First-principles data

AgAlS2 in R3m
functional: RPA@r2SCAN
total energy with respect to the R-3m structure: 29.93 meV per atom

Ga4B2As3Sb3 in P3m1, +0.5% biaxial strain in the (0001) plane
functional: HSE
average volume per atom: 22.8 Å3/atom

MnFeB2 in Amm2, +1.5% biaxial strain in the (001) plane
functional: GGA-PBEsol
average volume per atom: 8.1 Å3/atom

Sr4TeSe3 in R-3m
functional: r2SCAN+D4
average volume per atom: 32.2 Å3/atom